Calculated properties

Crystal & Space group & Case & Functional & Result \\
\hline
Hf3ON3 & I-43m & - & r2SCAN meta-GGA & volume 13 Å³ per atom \\
Ba2In4AsP3 & P3m1 & - & r2SCAN+rVV10 & magnetic moment 0.0 μB per atom \\
orthorhombic BeCo$_2$O$_4$ & Pnma & - & DD-r2SCANH & excess of the least direct gap over the band gap by DD-r2SCANH 0.09 eV \\
monoclinic BeAl$_4$S$_7$ & Cc & - & r2SCAN meta-GGA & magnetic moment 0.0 μB per atom \\
cubic NiO$_2$ & Fd$\bar{3}$m & - & r2SCAN+U+rVV10, without spin-orbit coupling, over all directions & electron effective mass 0.92 electron masses \\
YMgPt2 & P4/mmm & - & r2SCAN meta-GGA & calculated band gap 0.0 eV \\
rhombohedral SrGa$_2$P$_2$ & R$\bar{3}$m & - & r2SCAN meta-GGA & formation energy -0.8 eV per atom \\
orthorhombic WPtP & Pnma & - & DFT (PBEsol) & magnetic moment 0.0 μB per atom \\
rhombohedral TlBa$_6$Zr$_6$TaO$_{21}$ & R$\bar{3}$ & - & r2SCAN meta-GGA & shear modulus 100 GPa; Young's modulus 250 GPa \\
orthorhombic ordered Sn$_{0.25}$Ge$_{0.75}$O$_2$ (112) & Immm & - & r2SCAN meta-GGA & surface energy 1.3 J/m² \\
hexagonal IrTa$_3$O$_9$ & P6$_3$22 & - & r2SCANh & magnetic moment 0.0 μB per atom \\
alpha-SbO$_2$ & - & - & r2SCAN, an upper bound & depth of the polar well 3.1 meV per atom; barrier to reversing the polarisation 3.1 meV per atom \\
monoclinic ZnGaGeN$_3$ & P2$_1$ & temperature: 300 & HSE06 hybrid DFT & lattice thermal conductivity in its best direction at 300 K by the Boltzmann equation in HSE06 81.40 W/(m K); mean lattice thermal conductivity with one isotope of each element at 300 K by the Boltzmann equation in HSE06 83.54 W/(m K); share of the heat-carrying phonons' scattering that is by four-phonon collisions at 300 K by the Boltzmann equation in HSE06 3.3 %; free path beyond which half of the heat is carried at 300 K by the Boltzmann equation in HSE06 550.5 nm; lattice thermal conductivity along a at 300 K by the Boltzmann equation in HSE06 75.93 W/(m K); lattice thermal conductivity along b at 300 K by the Boltzmann equation in HSE06 81.40 W/(m K) \\
Li3Se4 & P-1 & - & r2SCAN+rVV10 & shear modulus 11 GPa; Young's modulus 29 GPa \\
monoclinic Sr2OsMoO6 & P21/c & - & r2SCAN+U & largest atomic moment 1.50 μB; magnetisation 0.00 T \\
Ba2Hf2(O2)F10 & C2/m & - & r2SCAN+rVV10 & volume 14 Å³ per atom \\